DFT results

Zr5Co (P4/mmm), on the lattice of Ti5Co
functional: HSE06
computed bandgap: 0.0 eV

CaSn2 (P-3m1, trigonal)
functional: HSE06
computed bandgap: 0.0 eV

MoPtS2Se2 (P-6m2, hexagonal)
functional: r²SCAN+D3(BJ)
computed bandgap: 0.0 eV

ordered InAs0.25Sb0.75 (R3m, rhombohedral), in the In4PSb3 lattice
functional: HSE06
computed bandgap: 0.0 eV

ClHSZr (R3m, rhombohedral), -1.2% [1-100] uniaxial strain
functional: DD-r²SCANH
computed bandgap: 3.3 eV

La2O6PbSn (R3, rhombohedral)
functional: HISS+SOC
computed bandgap: 4.0 eV

ordered In0.75Ga0.25As0.75Sb0.25 (Pm, monoclinic), -0.75% [001] uniaxial strain
functional: HSE06
computed bandgap: 0.0 eV

CSY2 (R3m, rhombohedral), biaxially strained by -1.5% in the (11-20) plane
functional: HSE06
computed bandgap: 1.0 eV